DFT results

TaIr5 [C2/m]
functional: r2SCAN+rVV10
volume: 15 Å³ per atom

Br1 Cl2 Rb1 [#166], +2% biaxial strain parallel to (0001)
functional: PBEsol
volume: 30 Å³ per atom

Al3 Nb1 Ru4 [#65], -1.6% biaxial strain parallel to (100)
functional: r2SCAN
volume: 14 Å³ per atom

Ag2 Ge1 Mn1 S4 [#82], parallel spin configuration
functional: PBEsol
volume: 21 Å³ per atom